{"compound": "isolated slab with 5 metal-atom layers built from bulk ferroelectric Pca21 ZrO2 in the (111) orientation", "system": "polar axis c, with 1 × (O added as a peroxide) on each face per 46 Å² cell", "method": "r²SCAN+rVV10", "remark": "not checked against measurements; it may have no barrier to the lower form; only metastable", "percentage change from bulk in the separation of cation layers 1 and 2 (labelled from the positively polarised face) [%]": 1.3, "percentage change from bulk in the separation of cation layers 2 and 3 (labelled from the positively polarised face) [%]": 0.6, "percentage change from bulk in the separation of cation layers 3 and 4 (labelled from the positively polarised face) [%]": 0.7, "percentage change from bulk in the separation of cation layers 4 and 5 (labelled from the positively polarised face) [%]": 1.2}
{"compound": "isolated slab with 8 metal-atom layers built from bulk ferroelectric Pca21 Hf0.5Zr0.5O2 in the (101) orientation", "system": "polar axis c, Hf and Zr in alternate planes, with 2 H2O taken up on each face and 1 × (H⁺ taken off on the positive face and H⁺ added on the negative face) per 37 Å² cell", "method": "r²SCAN+rVV10", "remark": "not checked against measurements", "percentage change from bulk in the separation of cation layers 1 and 2 (labelled from the positively polarised face) [%]": -5.7, "percentage change from bulk in the separation of cation layers 2 and 3 (labelled from the positively polarised face) [%]": 3.3, "percentage change from bulk in the separation of cation layers 3 and 4 (labelled from the positively polarised face) [%]": -1.6, "percentage change from bulk in the separation of cation layers 4 and 5 (labelled from the positively polarised face) [%]": 0.6, "percentage change from bulk in the separation of cation layers 5 and 6 (labelled from the positively polarised face) [%]": -0.6, "percentage change from bulk in the separation of cation layers 6 and 7 (labelled from the positively polarised face) [%]": 0.6}
{"compound": "a free-standing (001) film of 6 cation layers cut from non-polar orthorhombic (Pbcn) HfO2", "system": "indexed on a 4.9 × 5.7 × 5.2 Å cell, with 1 H2O taken up on each face per 28 Å² cell", "method": "r²SCAN+rVV10", "remark": "not checked against measurements", "Δd_1,2/d_bulk (cation layers counted from the surface, average of both surfaces) [%]": 0.6, "Δd_2,3/d_bulk (cation layers counted from the surface, average of both surfaces) [%]": 0.1, "Δd_3,4/d_bulk (cation layers counted from the surface, average of both surfaces) [%]": -0.1}